Computed values

[r2SCAN meta-GGA] Co6Ni2SiGe3 (space group Pm): mean distance from Ge to its 10 nearest neighbours = 2.454 Å, mean distance from Si to its 10 nearest neighbours = 2.424 Å